DFT results

a mean-field microkinetic model on r2SCAN+rVV10//rev-vdW-DF2 (worse than guessing on published processes) gives thermal AB-cycle ALD of NbSi2 (A = Nb(CH3O)5, B = SiH3N(CH3)2) on Si-terminated NbSi2(10-12) (doses: 10 Pa for 2 s then 100 Pa for 10 s, with 5 s purges) (remark: this model missed its lab check; growth from the precursor alone may be false; the model has no sink for the precursor's carbon, so any that stays limits growth; saturation is unsure, as dense layers rebuild the surface; no growth of NbSi2, with solid SiC favoured; that may be false, as this functional puts deposition too far uphill; not yet steady) a net Nb gain per ALD cycle at a substrate temperature of 200 °C of 0.0092 atoms/nm² and a net Si gain per ALD cycle at a substrate temperature of 200 °C of 0.018 atoms/nm².